CsAgCl3 in I4/mmm; r²SCAN; density of states within about 0.4 eV of the Fermi level 0.220 states/eV per atom